Computed values

Q: What does PBEsol on HSE06 geometries give for the As_Ga-Sn_Ga associate in gallium arsenide (Q = 0, S = 1/2, point group ~Cs)?
A: The net spin on all the As atoms is 0.75 electrons, the net spin on all the Ga atoms is 0.24 electrons and the net spin on all the Sn atoms is 0.01 electrons.